Simulation summary

According to PBEsol, the (0001) facet of Mo3Ti4 (space group R-3m) (12.8 Å slab) has a surface energy σ of 2.85 J/m^2.

According to PBEsol, the (010) surface of NaAlSe2 (space group C2/c) (4.4 Å film) has a surface energy σ of 0.15 J/m^2.

According to HSE06, the (100) facet of GaZn2AgS4 (space group I-42m) (8.2 Å slab) has a surface energy σ of 0.70 J/m^2.

According to HSE12s, the (100) surface of CaMnFeGe2 (space group I-4m2) (3.9 Å film) (remark: doubtful: it includes the strain energy of another functional's geometry) has a surface energy σ of 1.13 J/m^2.

At the PBEsol level, the (11-20) facet of CuGePSe (space group R3m) (17.3 Å slab) shows a surface energy σ of 0.56 J/m^2.

According to r2SCAN+rVV10, the (110) facet of Al5NiPd4 (space group P4/mmm) (4.2 Å slab) has a surface energy σ of 1.66 J/m^2.

According to HSE06, the (101) surface of Ti5Se4 (space group I4/m) (12.9 Å film) (remark: doubtful: it includes the strain energy of another functional's geometry) has a surface energy σ of 1.40 J/m^2.

According to PET-MAD-S 1.6 (machine-learned potential), the (001) facet of Ag6Pd2Mg (space group C2/m) (12.0 Å slab) has a surface energy σ of 1.18 J/m^2.

At the r2SCAN+D3(BJ)-ATM level, the (110) surface of Y4AgZn (space group P4/mmm) (5.0 Å film) shows a surface energy σ of 1.09 J/m^2.

According to EAM (force field), the (001) surface of Co2Ag2Cu3 (space group C2/m) (11.8 Å film) has a surface energy σ of 1.23 J/m^2.

According to r2SCAN+D3(BJ)-ATM+SOC, the (001) surface of Ca4IrCu (space group C2/c) (8.0 Å film) (remark: doubtful: it includes the strain energy of another functional's geometry) has a surface energy σ of 0.82 J/m^2.

According to PBEsol, the (010) facet of CdK2CsF5 (space group Immm) (9.6 Å slab) has a surface energy σ of 0.46 J/m^2.

At the LDA level, the (10-10) surface of CoSn (space group P63/mmc) (10.0 Å film) (remark: doubtful: it includes the strain energy of another functional's geometry) shows a surface energy σ of 1.68 J/m^2.

According to PBEsol, the (11-20) facet of BeMgSe2 (space group P3m1) (9.7 Å slab) has a surface energy σ of 0.33 J/m^2.

At the GAM level, the (010) surface of RbAu2AsS4 (space group I222) (11.8 Å film) shows a surface energy σ of 0.09 J/m^2.

At the PET-MAD-S 1.6 (machine-learned potential) level, the (110) facet of Li2NaAsO4 (space group Pmn21) (8.4 Å slab) shows a surface energy σ of 0.53 J/m^2.